Computed values

compound, space group, case, functional, remark, result
Cl⁺ elimination from WHCl⁺ in vacuum to yield WH, -, -, ωB97M-V//ωB97X-D3(BJ), not checked against measurements, dissociation energy at 0 K 9.25 eV
reaction Cu(iPr-amd)* → Cu* + iPr-amd* on Cu(111), -, "iPr-amd: N,N'-diisopropylacetamidinate", harmonic transition-state theory on optB88-vdW//rev-vdW-DF2, the same calculation in rev-vdW-DF2 missed its lab check on barriers, "log10 of the forward rate constant in s⁻¹ (200 °C) 8.0; log10 of the forward rate constant in s⁻¹ (300 °C) 8.8; log10 of the forward rate constant in s⁻¹ (400 °C) 9.3; log10 of the backward rate constant in s⁻¹ (300 °C, per site at unit coverages) 10.4; log10 of the reaction probability per collision from the gas (300 °C) 0.0"
InP, -, "In monovacancy, charge 0, spin 1/2, about Cs symmetry, nucleus: In with 4 P at 2.56 to 2.57 Å, 4.36 Å from the atom with the most spin, mean of 2 alike", r2SCAN on HSE06 geometries, "a lower, rearranged state exists; the state is in doubt; the isotropic part lacks core polarization; in a test radical the isotropic part was over 25% off the all-electron value", isotropic ¹¹⁵In hyperfine coupling a 211 MHz; axial ¹¹⁵In hyperfine coupling b (A∥ = a + 2b) 7.43 MHz
perovskite-phase CaZrO3, -, "(111) film at +2% biaxial strain, space group P21/c, pseudocubic axes a ≤ b ≤ c", r2SCAN+rVV10, not checked against measurements, lattice constant a 4.013 Å; lattice constant b 4.013 Å; lattice constant c 4.049 Å; volume per formula unit 65.12 Å³; mean bond angle at the anions that join octahedra 145.5 degrees; largest deviation of a cell angle from 90° 1.9 degrees
RuSi, Pm-3m, "C migration by the interstitial mechanism, under 1 bar each of CH4 and H2, as if the solution stayed dilute and no compound formed", r2SCAN+rVV10 + harmonic transition-state theory on rescaled r2SCAN geometries and vibrations, not checked against measurements, log10 of the permeability in atoms/(m s) (100 °C) -53.3; log10 of the permeability in atoms/(m s) (400 °C) -17.1; log10 of the permeability in atoms/(m s) (800 °C) 0.0
amorphous InGaZnO4, -, "Ga atom (neighbours O at 1.84, 1.85, 1.87 and 1.93 Å; nearest metal Ga at 2.72 Å; 4.49 Å from the defect) at an O vacancy (charge +1; the missing O was bonded to 1 In and 2 Ga; nearest metals Ga at 2.2 Å, In at 2.3 Å, Ga at 2.9 Å, In at 2.9 Å and Zn at 3.6 Å)", LAK on r2SCAN geometries, not checked against measurements; a learned potential made the glass; the isotropic part lacks core polarization; this form is never the stable one in HSE06, isotropic ⁶⁹Ga hyperfine coupling 68.7 MHz; principal ⁶⁹Ga hyperfine value (smallest in size) 64.9 MHz; principal ⁶⁹Ga hyperfine value (middle in size) 65.3 MHz; principal ⁶⁹Ga hyperfine value (largest in size) 75.9 MHz
"lone lithium atom on a free-standing one-layer 1T-TiS2 membrane with two S vacancies, one in each face and as near each other as possible", -, where it lands, r2SCAN+rVV10, -, Bader charge of Li 0.91 e; shortest Li-S distance 2.36 Å
Si3N4 on the polar faces of Al0.25Ga0.75N, -, Si atom (bonded to 4 N at 1.70 to 1.80 Å; 1.8 Å from the defect's centre; 2.6 Å into the amorphous Si3N4 from the interface at the metal face (0001) of Al0.25Ga0.75N) at an N dangling bond (backed by two Si) (charge -1; 3.2 Å into the amorphous Si3N4 from the interface at the metal face (0001) of Al0.25Ga0.75N) in a stack, r2SCAN ΔSCF on HSE06 geometries, atoms' shifts narrowly missed their lab check; one small model of the interface; the defect has rebonded away from its first site; the frozen core made Si's shifts 12% too large in test molecules, core-level Si 2p binding-energy shift (relative to the mean line inside the amorphous Si3N4 without the defect) -0.68 eV
diamond cubic Si, Fd-3m, "Sn on Si's site next to interstitial F, charge 0, spin 1/2, about Cs symmetry, nucleus: Si with 4 Si at 2.33 to 2.36 Å, 5.42 Å from the atom with the most spin, mean of 2 alike", r2SCAN on HSE06 geometries, this charge is never the stable one; probably depends on the cell's size, net spin on the atom (in its Voronoi cell) 0.019 electrons
zinc-blende BP, F-43m, "interstitial H, charge -1", r²SCAN, -, distance from H to P (the 4 nearest P) 1.92 Å; stretching force constant between H and P (the 4 nearest P) -1.2 eV/Å²; distance from H to B (the 6 nearest B) 2.29 Å; stretching force constant between H and B (the 6 nearest B) 1.6 eV/Å²
Ti, P6_3/mmc, "slip by 1/3[-12-10] on (10-10), under 3% compressive strain along the plane's normal, counting the work against that constant stress", PBEsol on r2SCAN geometries, not checked against measurements, unstable stacking fault energy (also relaxed sideways) 355 mJ/m²
bare β-Si3N4(0001), -, "Si atom (in SiH3; bonded to 3 H, and to N of the surface) of reacted SiH4 (split into SiH3 (on N and Si) and H (on Si)), coverage 0.67 per nm²", PBEsol ΔSCF on r2SCAN+rVV10 geometries, "not checked against measurements; the surface is metastable, as it has a lower form; other products may be lower", core-level Si 2p3/2 binding-energy shift (relative to Si bonded to 4 H in gaseous SiH4) 0.26 eV
"substrate-free HfO2 film 3 cation layers thick, cut parallel to the (101) plane of the tetragonal P42/nmc crystal", -, "indexed on a 3.6 × 3.6 × 5.2 Å cell, bare", r2SCAN+rVV10, not checked against measurements, surface stress along the cell's 7.13 Å edge (positive if tensile) 6.19 N/m; surface stress perpendicular to the cell's 7.13 Å edge (positive if tensile) 5.33 N/m; magnitude of the shear surface stress along the cell's 7.13 Å edge 0.00 N/m
wurtzite Ga0.75Sc0.25N with compensating vacancies on 2.08% of the cation sites and compensating vacancies on 2.08% of the N sites, -, "stress-free, one quasi-random Ga35Sc12N47 cell, uniform polarization reversal through the layered hexagonal structure", r²SCAN, not checked against measurements, "switching barrier 257.3 meV per formula unit; energy of the reversed state relative to the start, with the dopants left in place 7.9 meV per formula unit"
"amorphous Al2O3 with 7.2 OH per nm², carrying the product of O-H* + Mo(NMe2)4 → O-Mo(NMe2)3* + HNMe2", -, "reaction Mo(NMe2)3* + H2 → MoH(NMe2)2* + HNMe2, 1.11 nm² cell", HSE06-D3(BJ)//r2SCAN+rVV10, not checked against measurements; one patch of a glass that a learned potential made; the path was followed in a higher electronic state; the precursor's own reaction is doubtful; the slab has a lower form, desorption energy of the gaseous product 1.46 eV
reaction CH2CHC* → CHCHC* + H* on Si-terminated ZrSi2(021) (axes c < a < b), -, -, optB88-vdW//rev-vdW-DF2, not checked against measurements, reaction energy (each species adsorbed separately) -0.51 eV
gaseous HfCl3(Me-amd), -, "name: trichloro(N,N'-dimethylacetamidinato)hafnium", r2SCAN-D4//ωB97X-D3(BJ), not checked against measurements, vertical ionization energy 8.38 eV; adiabatic ionization energy 8.03 eV; vertical electron affinity 0.27 eV; adiabatic electron affinity 0.66 eV; anion vertical detachment energy 1.72 eV
gaseous Co(CO)4, -, name: tetracarbonylcobalt, PBE0-D3(BJ)//ωB97X-D3(BJ), -, vertical ionization energy 8.13 eV
zinc-blende Si0.5Ge0.5, -, "Ta atom occupying a Si lattice site, an ordered alloy, net spin 0 μB at charge +1 and 1 μB at charge 0, in a metastable form at charge +1", HSE06 + one-dimensional multiphonon theory, "other routes probably dominate; such values missed their lab check badly, and real capture can be far faster", direct multiphonon capture cross-section at 300 K (hole capture at charge 0) 1.1e-19 cm²; direct multiphonon capture cross-section at 150 K (hole capture at charge 0) 9.7e-20 cm²; direct multiphonon capture cross-section at 450 K (hole capture at charge 0) 1.1e-19 cm²; direct multiphonon capture coefficient at 300 K (hole capture at charge 0) 1.8e-12 cm³/s; activation energy of the capture cross-section near 300 K (hole capture at charge 0) 0.00 eV
amorphous indium gallium oxide with an atomic In:Ga ratio of 1:1, -, "O atom (of a hydroxyl; neighbours Ga at 1.94 Å (which has 5 O), In at 2.18 Å (6 O), In at 2.54 Å (6 O); H at 1.022 Å; 1.02 Å from the defect) at interstitial H (charge +1; as a hydroxyl; nearest metals Ga at 2.4 Å, Ga at 2.5 Å, In at 2.5 Å, In at 2.6 Å and Ga at 3.1 Å), 1 eV broadening, energy scale calibrated to ZnO's measured peak", LAK with a full core hole on r2SCAN geometries, such values missed their lab check; a learned potential made the glass, onset of the O K-edge absorption (where the cross-section reaches 0.25 Mb) 533.61 eV; centroid of the O K-edge absorption (over 528 to 548 eV) 539.82 eV; peak energy of the O K-edge absorption (1st of 2 peaks) 535.6 eV; peak energy of the O K-edge absorption (2nd of 2 peaks) 540.7 eV
gaseous RhBr(CO)3, -, name: bromotricarbonylrhodium, PBE0-D3(BJ)//ωB97X-D3(BJ), not checked against measurements, vertical ionization energy 9.13 eV; adiabatic ionization energy 8.92 eV; vertical electron affinity 1.27 eV; adiabatic electron affinity 1.70 eV; anion vertical detachment energy 2.59 eV
O vacancy with added N near the amorphous Al2O3/amorphous InGa3Zn2O8 interface, -, 1.1 Å into the amorphous InGa3Zn2O8 from interface 1, HSE06, one site in one model; not checked against measurements, binding energy (positive if bound) relative to a free N atom (charge 0 before and after) 4.60 eV
polar orthorhombic (Pca21) ZrO2 with Sc on 6.25% of the cation sites and compensating vacancies on 1.56% of the O sites, -, "clamped to the polar phase's (001) plane at -3% biaxial strain, in its own lowest orientation, one quasi-random Zr30Sc2O63 cell", HSE06 on r2SCAN+rVV10 geometries, not checked against measurements, energy relative to the polar Pca21 film -56.8 meV per formula unit
AlTi, P4/mmm, "randomly placed Ti vacancies, 5.9 per 100 lattice sites, or 12% of the Ti sites", PBEsol, "a cell changed shape, which a film might not allow", density 3.70 g/cm³; volume change from the perfect crystal with as many sites (uncertain by 0.5 points or more) -1.6 %